crystal	symmetry	system	functional	remark	result
initially bare Ge(100), with buckled dimers (p(2×2)), after adsorbing 6.3 HF per nm²	-	removal of one surface atom as GeF2(g), 1.28 nm² cell	RPBE//r2SCAN+rVV10	not checked against measurements; a rebuilt layer, which a real surface needn't reach; an upper bound	lowest-energy removal cost among the sites examined, any ligands taken off the surface 0.93 eV
clean Ru(0001)	-	reaction Ru(dmpd)2 → C14H21Ru* + H* (by C-H scission; Ru(dmpd)2 = bis(2,4-dimethylpentadienyl)ruthenium) at a full inhibitor layer of acetylacetone (enol) (bound by Hacac → C5H7O2* + ½ H2; 2.5 per nm²), less one molecule per cell,, 1.57 nm² cell, gas at 10 Pa	transition-state theory on rev-vdW-DF2//r2SCAN+rVV10	not checked against measurements; assumes that the H is carried off; with estimated vibrations	log10 of the net rate per site in s⁻¹ at 150 °C, ignoring competing reactions 0.8; log10 of the net rate per site in s⁻¹ at 250 °C, ignoring competing reactions 0.1; log10 of the net rate per site in s⁻¹ at 350 °C, ignoring competing reactions -0.3
H2O adsorbed on bare 4H-SiC(11-20)	-	coverage 0.93 per nm², intact	r2SCAN+rVV10	the search probably missed a loosely bound state; at best metastable, as a reacted form is lower in r2SCAN+rVV10	slab deformation energy 1.70 eV; adsorbate preparation energy 0.07 eV; interaction energy of the strained adsorbate and surface in the distortion/interaction analysis 0.09 eV; non-local van der Waals contribution to the adsorption energy -0.17 eV; zero-point energy change upon adsorption (ΔZPE) 0.12 eV; highest harmonic ν̃ of the adsorbate 3382 cm⁻¹
hydroxylated h-La2O3(0001) with 10.0 OH/nm²	-	reaction O-H* + Hf(NEtMe)4 → O-Hf(NEtMe)3* + HNEtMe (first ligand exchange), 1.20 nm² cell	HSE06-D3(BJ)//r2SCAN+rVV10	r2SCAN+rVV10 missed its lab check on barriers	ΔE‡_overall, largest rise from any state to a subsequent one, desorption step included 0.44 eV
tetragonal Ca7Ni4Sn13	P4/m	r2SCAN structure	HSE06 + Boltzmann transport with a constant relaxation time	the same calculation in r2SCAN missed its lab check on Hall coefficients for a constant mean free path; so anisotropic that a polycrystal's value can lie far from the mean	ordinary RH (B ∥ a, B → 0, 295 K) 5.03 ×10⁻¹⁰ m³/C; 295 K low-field ordinary Hall coefficient (B along c, electrons negative, holes positive) 30.8 ×10⁻¹⁰ m³/C; ordinary Hall effect (OHE) coefficient averaged over orientations at 295 K (weak field, negative for electrons) 13.6 ×10⁻¹⁰ m³/C
the gas-phase dissociative ionization e⁻ + BH(OEt) → B(OEt) + H⁺ + 2 e⁻	-	-	r2SCAN-D4//ωB97X-D3(BJ)	not checked against measurements	thermodynamic energy threshold E_thr at 0 K 16.24 eV
reaction Ni(CO)4* → Ni(CO)3* + CO* on Al/Ni-terminated NiAl(110) precovered with 4.3 C2H5 per nm²	-	0.94 nm² cell	rev-vdW-DF2	the layer rearranges into a higher form than its reference, and a lower one may exist	Ni-C separation at the saddle point for the dissociating bond 1.99 Å; ν_imag of the transition state (magnitude, slab frozen) 58 cm⁻¹; net Bader charge of the adsorbate at the transition state -1.27 e; ΔZPE‡ (forward) -0.04 eV
reaction Al(dmap)(CH3)* → Al(dmap)* + CH3* on Cu(111)	-	dmap: 1-dimethylamino-2-propoxide	harmonic transition-state theory on rev-vdW-DF2	this method missed its lab check on barriers	log10 of the forward rate coefficient in s⁻¹ at 200 °C 5.4; log10 of the forward rate coefficient in s⁻¹ at 300 °C 6.8; log10 of the forward rate coefficient in s⁻¹ at 400 °C 7.7; log10 of the backward rate constant in site⁻¹ s⁻¹ at 300 °C and unit coverages 10.2
an isolated pair of neutral Li and S atoms	-	lowest electronic state found, head-on collision, by centre-of-mass energy	scalar-relativistic CCSD(T)	not checked against measurements; less sure, as one determinant describes the pair poorly	r_min at 1000 eV 0.2217 Å
amorphous InGaZnO4 with 6.9 OH per nm²	-	O atom (bonded to O, and to Ga of the surface) of intact adsorbed O3, coverage 0.86 per nm²	HSE06 ΔSCF on r2SCAN+rVV10 geometries	its lab check passed, but had no case like this; one small patch, and a learned potential made the glass; the surface is metastable, as it has a lower form; a bond of the surface opens	O 1s BE (vs. E_vac of the adsorbate-free surface, one-point calibration to experiment) 536.74 eV; O 1s BE shift from the substrate signal 2.21 eV
pristine RuAl (110) facet	-	C atom (bonded to 2 H and 2 C; one of 2 alike) of intact adsorbed BuSH, coverage 1.00 per nm²	r2SCAN+rVV10	at best metastable, as a reacted form is lower	minimum C–H bond length 1.09 Å; maximum C–H bond length 1.10 Å; r(C-C) 1.53 Å; vertical offset Δz from the highest non-H atom of the pre-adsorption surface 4.2 Å
bridged organosilica glass (SiCOH) with 25% CH2 and 75% O bridges (simulated as Si32C16O48H32)	-	reaction Si-O + H2O → Si-OH + H-O of one molecule with one Si-O bond, at one 1.64 Å bond picked as typical, with the attacked Si bonded to 2 O and 2 C, and the leaving O to 2 Si at an angle of 131° to the bond, with the molecule beside it, before it reacts	r2SCAN+rVV10	the glass is a bond-switching model	distance of the departing oxygen atom from the attacked silicon atom 1.64 Å; Si–O_mol distance at the attacked Si 5.32 Å; distance between the O of the molecule and the transferred H 0.97 Å; distance between the leaving O and the transferred H 5.92 Å
D019 MoRh3	-	r2SCAN structure	PBEsol + Boltzmann transport with a constant relaxation time	the same calculation in r2SCAN missed its lab check on Hall coefficients for a constant mean free path	ordinary RH (B ∥ a, B → 0, 295 K) 3.06 ×10⁻¹⁰ m³/C; 295 K low-field ordinary Hall coefficient (B along c, electrons negative, holes positive) 6.45 ×10⁻¹⁰ m³/C; ordinary Hall effect (OHE) coefficient averaged over orientations at 295 K (weak field, negative for electrons) 4.19 ×10⁻¹⁰ m³/C
Ca-doped, O-deficient tetragonal ZrO2 (P42/nmc) with Ca on 3.12% of cation sites and compensating vacancies on 1.56% of O sites	-	clamped to the polar phase's (111) plane at -3% biaxial strain, in its own lowest orientation, one quasi-random Zr31CaO63 cell	HSE06 on r2SCAN+rVV10 geometries	the same calculation in r2SCAN+rVV10 missed its lab check; the tetragonal cell is distorted, and is tetragonal only on average	relative energy with respect to the ferroelectric Pca2_1 film -41.3 meV per formula unit
the gas-phase silylation Ru(acac)2(CO)2 + SiH4 → Ru(SiH3)(acac)(CO)2 + Hacac	-	Hacac: acetylacetone (enol), acac: acetylacetonate	PBE0-D3(BJ)//ωB97X-D3(BJ)	not checked against measurements; part of the path wasn't followed, so the barrier may be higher	activation enthalpy at 298 K relative to the separated reactants on the singlet surface 75.4 kJ mol⁻¹
clean (-111)-oriented monoclinic HfO2 surface	-	C atom (bonded to 3 H and In, and to Hf of the surface) of intact adsorbed InMe3, coverage 0.76 per nm²	r2SCAN+rVV10	-	minimum C–H bond length 1.09 Å; maximum C–H bond length 1.10 Å; r(C-In) 2.31 Å; carbon–hafnium bond distance to the surface 2.63 Å; vertical offset Δz from the highest non-H atom of the pre-adsorption surface 1.7 Å
low-cristobalite SiO2(101) carrying 4.9 single silanol (≡Si–OH) sites per nm²	-	etch step (*NH)(*O)2SiF + HF(g) → (*NH)(*O)SiF2 + *OH (HF breaking the Si-O back bond; NH in place of one of the site's O neighbours), 1.63 nm² cell	transition-state theory on HSE06-D3(BJ)//r2SCAN+rVV10 with a CCSD(T) cluster correction	r2SCAN+rVV10 missed its lab check on barriers	common logarithm of the rate in s⁻¹ per empty site for crossing the barrier from the gas at 1 Torr and 25 °C -15.8; common logarithm of the rate in s⁻¹ per empty site for crossing the barrier from the gas at 1 Torr and 250 °C -8.1; common logarithm of the rate in s⁻¹ per empty site for crossing the barrier from the gas at 1 Torr and 600 °C -3.9; log10 of the rate constant in s⁻¹ for passage from the adsorbed state through the TS at 25 °C -15.5; log10 of the rate constant in s⁻¹ for passage from the adsorbed state through the TS at 250 °C -3.7; log10 of the rate constant in s⁻¹ for passage from the adsorbed state through the TS at 600 °C 2.6
SiC adsorbed on Si-terminated tetragonal MoSi2(112)	-	-	r2SCAN+rVV10//rev-vdW-DF2	the same calculation in rev-vdW-DF2 missed its lab check; the surface itself rearranges	formation energy E_f with respect to gaseous CH4, SiH4 and H2 1.61 eV
tetragonal (P42/nmc) ZrO2 with Y on 6.25% of the cation sites, compensating vacancies on 1.56% of the O sites and uncompensated vacancies on 1.56% of the O sites	-	stress-free, one quasi-random Zr30Y2O62 cell	r2SCAN+rVV10	not checked against measurements	Hill-averaged bulk modulus 192 GPa; Hill average of the shear modulus, μH 74 GPa
Y,Sc-codoped polar orthorhombic (Pca2_1) ZrO2 with Y on 3.12% and Sc on 3.12% of the cation sites and compensating vacancies on 1.56% of the O sites	-	stress-free, one quasi-random Zr30YScO63 cell	r2SCAN+rVV10	-	mean atomic charge of Y from Bader analysis 2.25 e; mean atomic charge of Zr from Bader analysis 2.69 e; mean atomic charge of Sc from Bader analysis 2.10 e; mean atomic charge of O from Bader analysis -1.35 e
initial complex formed between Al(CH3)2Cl and CH3OH in the gas phase before protolytic cleavage to Al(CH3O)(CH3)2 and HCl	-	singlet	PW6B95-D3(BJ)//ωB97X-D3(BJ)	not checked against measurements	H_rel (298 K, separated reactants as zero) -92.0 kJ mol⁻¹
clean Ir(111)	-	C atom (bonded to H and 2 C, and to 2 Ir of the surface) of intact adsorbed RuCp2, coverage 0.98 per nm²	PBEsol ΔSCF on r2SCAN+rVV10 geometries	not checked against measurements; partly dissociated, with a bond stretched by over 18%; at best metastable, as a reacted form is lower	C 1s core-level shift relative to C bonded to H, 2 C and Ru in gas-phase RuCp2 (adsorbate-free surface's work function added) 0.02 eV
rhombohedral YOF	R-3m	interstitial As, in the growth that favours it most, with chemical potentials relative to the elements of 0 eV for As	r2SCAN with HSE06 band edges	a lower state may be missing; the guest may have taken a host atom's site; an unsure finite-size correction; not checked against measurements	ΔEf(q = +5) with the Fermi energy at the VBM -5.90 eV; ΔEf(q = +3) with the Fermi energy at the VBM -3.38 eV; formation energy with the Fermi level at midgap 6.57 eV
cubic In4AsP3	P-43m	interstitial W, an ordered alloy	r2SCAN+rVV10 with HSE06 band edges	a lower state may be missing; such peaks were too low in GaN	PL band maximum ħω_max for radiative capture of a VBM hole in charge state +1 0.51 eV
layered hexagonal (held flat) Al0.67Sc0.33N with La on 8.33% of the cation sites	-	clamped to the wurtzite phase's (0001) plane at -2% biaxial strain, one quasi-random Al28Sc16La4N48 cell	r2SCAN+rVV10	not checked against measurements	lattice parameter a 3.263 Å; c 4.733 Å
amorphous In2O3 (a-In2O3)	-	O atom (bonded to 4 In; 3.71 Å from the defect) at interstitial H (charge +1; as a hydroxyl; nearest metals In at 2.7 Å, In at 2.8 Å, In at 3.1 Å, In at 3.2 Å and In at 3.2 Å)	LAK on r2SCAN geometries	such values missed their lab check; a learned potential made the glass; includes a lasting rearrangement of the glass	C_Q(¹⁷O) -2.15 MHz
orthorhombic Ni2Si (dinickel silicide)	Pnma	silicon atoms randomly occupying nickel lattice sites, 6.2 per 100 lattice sites, or 9% of the Ni sites	GGA-PBEsol	-	N(EF) 0.40 states/(eV atom)
clean W(110)	-	intact adsorbed RuCp2, coverage 0.88 per nm²	r2SCAN on r2SCAN+rVV10 geometries	partly dissociated, with a bond stretched by over 18%	electron work function (EWF) with adsorbate 3.50 eV
a-SiC:H with 42 at.% H (modeled as Si40C44H60)	-	reaction Si-H + HF → Si-F + H2 of one molecule with one Si-H bond, at one 1.49 Å bond picked as typical, with the attacked Si bonded to 2 H and 2 C, and the leaving H to 1 Si	r2SCAN+rVV10	this method missed its lab check on reaction energies; the glass is a bond-switching model	reaction energy ΔE (from the isolated molecule and bare glass, byproduct released as gas, negative if favorable) -1.34 eV
amorphous phase of In-Ga-Zn-O with 3:1:2 cation stoichiometry	-	Zn atom (neighbours O at 1.93, 1.96, 1.96 and 2.01 Å; nearest metal In at 2.98 Å; 2.66 Å from the defect) at interstitial H (charge 0; as H on metal; nearest metals In at 2.4 Å, Zn at 2.7 Å, Zn at 2.8 Å, Zn at 3.0 Å and In at 3.1 Å)	HSE06 on r2SCAN geometries	a learned potential made the glass; the structure isn't a minimum in HSE06; the isotropic part lacks core polarization; this form is never the stable one in HSE06	contact hyperfine coupling to the Zn-67 nucleus -6.6 MHz; principal ⁶⁷Zn HFCC (smallest in magnitude) -5.9 MHz; principal ⁶⁷Zn hyperfine coupling constant of intermediate magnitude -6.7 MHz; principal value of A(⁶⁷Zn) with the largest magnitude -7.2 MHz
an isolated pair of neutral Mg and Pd atoms	-	lowest electronic state found, spin-unrestricted	scalar-relativistic ωB97M-V	unlike r2SCAN's	number of unpaired electrons (nα − nβ) at r = 0.45 Å 0.00
tetragonal LuOs2Si2	I4/mmm	-	r2SCAN + Boltzmann transport	this method missed its lab check	a-axis phonon-limited resistivity at 673 K 52.8 μΩ-cm; electron-phonon resistivity at 673 K along [001] 42.8 μΩ-cm; direction-averaged phonon-limited resistivity at 673 K 49.0 μΩ-cm